SnSb3 (I4/mmm) by LDA (remark: doubtful) => average vF 8.722 10⁵ m/s
RhIr3CaSr (R-3m) by LAK => D(E) averaged from about 0.4 eV below to about 0.4 eV above EF 0.858 states/eV per atom